| crystal | symmetry | system | theory | wavenumber below which modes carry 50% of the heat in a polycrystal with 100 nm grains [cm^-1] | wavenumber below which modes carry 90% of the heat in a polycrystal with 100 nm grains [cm^-1] |
|---|---|---|---|---|---|
| AlZn2AgO4 | I-42m, No. 121 | 300 K | DFT (r2SCAN) | 91 | 188 |
| La2O2Se | P-3m1, No. 164 | 600 K | DFT (r2SCAN) | 78 | 130 |
| NiGeSe3 | C2/m, No. 12 | 600 K | r2SCAN+rVV10 | 66 | 124 |
| Sn2CaSrO6 | Pmc21, No. 26 | 300 K | DFT (r2SCAN) | 81 | 313 |
| MoN2 | P-6m2, No. 187 | 300 K | DFT (r2SCAN) | 208 | 308 |
| Ru2K4OCl10 | I4/mmm, No. 139 | 300 K | r2SCAN+rVV10 | 33 | 170 |
| VTiO3 | R-3, No. 148 | 300 K | r2SCAN+U | 125 | 274 |
| ZnBa2Si2S7 | C2/c, No. 15 | 600 K | r2SCAN+rVV10 | 37 | 123 |
| Au2O3 | Fdd2, No. 43 | 300 K | DFT (r2SCAN) | 82 | 152 |
| NbBiO4 | P-1, No. 2 | 300 K | DFT (r2SCAN) | 53 | 387 |
| TbN | Fm-3m, No. 225 | 300 K | DFT (r2SCAN) | 125 | 341 |
| Mg2SrP2 | P-3m1, No. 164 | 300 K | DFT (r2SCAN) | 94 | 209 |